First-principles data

Task: estimate the r2SCAN+D3(BJ) result for the α-magnesium hydride(100) surface (slab thickness = 9.0 Å).
Answer: ionization potential (IP) 6.41 eV

Q: What does rev-vdW-DF2 give for neutral Ge on the Te site (Ge_Te) (next to 3 Sb) in trigonal GaGe2SbTe5 (space group P3m1, #156) (36-atom host supercell)?
A: The electronic density of states near the Fermi level (within about 0.4 eV) is 0.374 states/eV per atom.

Q: What does DFT-PBEsol give for SnGeSeTe (space group Amm2)?
A: The unit-cell parameter a is 5.930 Å, the b-axis length is 5.956 Å, the c is 17.92 Å, the ρ_calc is 6.265 g/cm³, the average nearest-neighbour interatomic distance is 2.806 Å and the average distance from Te to its 6 nearest neighbors is 2.995 Å.

Q: What does DFT-PBE give for orthorhombic NiPtSi2 (space group Pmc21, #26)?
A: The unit-cell parameter a is 3.475 Å, the b-axis length is 5.861 Å, the c is 5.409 Å, the ρ_calc is 9.344 g/cm³, the average nearest-neighbour interatomic distance is 2.338 Å and the shortest interatomic distance d_min is 2.317 Å.

Task: estimate the DFT-PBE result for monoclinic GaIn3PSb3 (space group Cm, #8).
Answer: calculated E_gap 0.00 eV

Task: estimate the WC result for Te substituting for Br (Te_Br) in orthorhombic BrH2LiO (space group Cmcm, #63) (with 25% tellurium) (remark: doubtful).
Answer: total magnetic moment per cell 0.167 μB and maximum atom-resolved spin moment 0.054 μB

Task: estimate the DFT-PBE result for Pd substituting for Co in RhCo (space group P-6m2) (8.33% Pd).
Answer: unit-cell parameter a 2.665 Å, c 4.237 Å, average bond length at the dopant site (12 nearest neighbors) 2.683 Å and change in cell volume per atom 1.341 %

Task: estimate the PBE+D3 result for the (100) surface of Si2CN4 (space group Aea2) (8.3 Å film).
Answer: CBM depth below vacuum 3.09 eV

Task: estimate the DFT (r2SCAN) result for monoclinic HfS2Te2Zr (space group Pm, #6) (remark: doubtful: it includes the strain energy of another functional's geometry).
Answer: enthalpy of formation -1.41 eV per atom

Q: What does DFT (LDA) give for tetragonal As2CaPd2 (space group I4/mmm, #139) (remark: doubtful: it includes the strain energy of another functional's geometry)?
A: The enthalpy of formation is -0.77 eV per atom.

Q: What does DFT-PBEsol give for orthorhombic HfIn (space group Pnma, #62)?
A: The enthalpy of formation is -0.05 eV per atom.

Q: What does PET-OMat-S (machine-learned potential) give for W3GeSi5 (space group Fmm2)?
A: The incompressibility is 207 GPa.